According to r2SCAN on r2SCAN+rVV10 geometries, a surface Al atom (bonded to 4 O, and to C of the adsorbate; 1.6 Å below the adsorbate-free surface's top heavy atom) beside intact adsorbed MgCp2 on amorphous Al2O3 with 7.2 OH per nm² (coverage 0.90 per nm²) (remark: one small patch, and a learned potential made the glass; the surface is metastable, as it has a lower form; partly dissociated, with a bond stretched by over 18%; a bond of the surface opens) has a Bader charge on Al in the ground state of 2.47 e and a Bader atomic charge q(Al) in the core-hole final state, hole charge counted of 2.72 e.
At the r2SCAN meta-GGA level, a N-site vacancy (V_N) in wurtzite AlN (charge state +3) shows an average Bader charge of 3 Al atoms 2.3 Å from the defect center of 2.32 e, a Bader charge of one Al atom 2.6 Å from the defect center of 2.37 e, an average Bader charge of 11 N atoms 3.1 Å from the defect center of -2.39 e, a Bader charge of one Al atom 3.1 Å from the defect center of 2.41 e and a Bader charge of one N atom 4.8 Å from the defect center of -2.43 e.